AlZnPS, (11-20) film, thickness ≈ 13 Å, indices referred to the ordered cell, N substituted for the outermost P
functional: optB86b-vdW
E$_{vac}$ − E$_{CBM}$: 3.79 eV

AgRbO$_{2}$(100) slab [Cmcm], t$_{film}$ = 11.6 Å
functional: PBEsol
E$_{vac}$ − E$_{CBM}$: 3.36 eV

CdPo(110) slab [F-43m], t$_{film}$ = 7.1 Å
functional: LDA
E$_{vac}$ − E$_{CBM}$: 4.21 eV

CeSr$_{2}$O$_{4}$(100) slab [Pbam], t$_{film}$ = 15.2 Å
functional: r2SCAN+D3(BJ)
E$_{vac}$ − E$_{CBM}$: 2.76 eV

Lu$_{2}$O$_{2}$Se(11-20) slab [P-3m1], t$_{film}$ = 7.4 Å
functional: r²SCAN
E$_{vac}$ − E$_{CBM}$: 2.27 eV

CaNaP(110) slab [F-43m], t$_{film}$ = 19.0 Å
functional: r2SCAN+D3(BJ)
E$_{vac}$ − E$_{CBM}$: 2.19 eV

Sn$_{4}$TiSe$_{10}$ [C2/m], sheet, 1 monolayer
functional: r²SCAN
E$_{vac}$ − E$_{CBM}$: 5.69 eV

ordered In$_{0.5}$Ga$_{0.5}$S$_{0.5}$Te$_{0.5}$ [R3m], sheet, N = 3 layers
functional: TM
remark: doubtful
E$_{vac}$ − E$_{CBM}$: 5.31 eV

BiNiLa(110) slab [F-43m], t$_{film}$ = 9.4 Å
functional: HSEsol
E$_{vac}$ − E$_{CBM}$: 2.83 eV

HgCu$_{2}$SiSe$_{2}$Te$_{2}$(110) slab [Fmm2], t$_{film}$ = 5.9 Å
functional: HSE06
remark: doubtful: this k-mesh is coarse for a metal
E$_{vac}$ − E$_{CBM}$: 5.04 eV

Si$_{2}$CSn(100) slab [Fmm2], t$_{film}$ = 16.5 Å
functional: HSE06
E$_{vac}$ − E$_{CBM}$: 3.82 eV

AlAuClBr$_{3}$, sheet
functional: r²SCAN
remark: doubtful
E$_{vac}$ − E$_{CBM}$: 3.31 eV